First-principles data

| formula | symmetry | case | method | remark | result |
|---|---|---|---|---|---|
| La2PTe | R-3m, no. 166 | - | r2SCAN meta-GGA | - | energy of formation -1.9 eV/atom |
| HoCuTeS | P3m1, no. 156 | - | HSE06 hybrid DFT | 4f levels left out | calculated least direct gap 2.57 eV |
| PbZn11Mo12O48 | C2, no. 5 | - | HSE06 hybrid DFT | - | calculated band gap 3.6 eV |
| LaAg(CO3)2 | C2/c, no. 15 | - | r2SCAN+rVV10 | - | net moment 0.0 μB/atom |
| Na2ZnSi2O6 | Fdd2, no. 43 | - | r2SCAN meta-GGA | - | net moment 0.0 μB/atom |
| Cd2PCl2 | P21/c | - | HSE06 hybrid DFT | - | calculated band gap 2.4 eV |
| HfVO4 | C2/m, no. 12 | (001) face | r2SCAN meta-GGA | - | ionization energy 5.6 eV |
| RhSbAs | P21/c, no. 14 | - | r2SCAN meta-GGA | - | energy of formation -0.6 eV/atom |
| Ag7V18O48 | P1 | - | r2SCAN+U | - | volume 13 Å³/atom |
| Ca2BiO2(AsO4) | Cmc21, no. 36 | - | HSE06 with spin-orbit coupling where it matters, over all directions | - | mean electron mass 1.04 m_e |
| CuNiPdO4 | Imma, no. 74 | - | r2SCANh | - | volume 11 Å³/atom |
| TaTe5 | Cmcm, no. 63 | - | r2SCAN meta-GGA | - | energy of formation -0.2 eV/atom |
| LaAg2Bi2 | P4/nmm, no. 129 | (001) face | r2SCAN+rVV10 | - | surface energy 0.5 J/m2 |
| Sr5Ga3 | I4/mcm | - | r2SCAN meta-GGA | - | bulk modulus 26 GPa |
| Hf2InN | P63/mmc, no. 194 | carbon interstitial | r2SCAN meta-GGA | - | volume that one added C atom takes up 14.7 Å³; change of the cell's net moment with one C atom added 0.00 μB |
| CuBeGaTe3 | Cm, no. 8 | - | r2SCAN meta-GGA | - | density 5.66 g/cm³; energy above competing phases 21 meV/atom; cohesive energy 3.25 eV/atom |
| ZnAlAsSe | R3m, no. 160 | - | HSE06 hybrid DFT | - | calculated band gap 2.5 eV |
| AgCO2 | P21/c | - | derived from HSE06, and from the study of self-trapping (r2SCAN, with the carrier's self-interaction removed), with any spin-orbit correction | - | calculated band gap, with any spin-orbit shift, less the depth of the self-trapped hole's level 3.15 eV |
| ScB4 | P4/mbm, no. 127 | - | r2SCAN meta-GGA | - | net moment 0.0 μB/atom |
| Zn11SnMo12O48 | C2, no. 5 | - | r2SCANh | - | largest atomic moment 0.41 μB; magnetisation 0.00 T; lead of parallel spins over the best other order -2 meV per magnetic atom |
| Sc16Cu32Ga15P | Im-3m, no. 229 | - | r2SCAN meta-GGA | - | bulk modulus 119 GPa |
| Ti8Pd30Hg2C | I4/mmm, no. 139 | non-spin-polarized | r2SCAN meta-GGA | - | volume 15 Å³/atom |
| ordered Mg0.2Cd0.8Te | P3m1, no. 156 | substitutional indium impurity at the cadmium site | the study of a defect (r2SCAN+rVV10, against HSE06's band edges) | - | defect's formation energy in mid-gap, under the growth that favours it 0.10 eV |
| ordered Sr0.5Ca0.5O2 | C2, no. 5 | - | r2SCAN+rVV10 | - | net moment 0.0 μB/atom |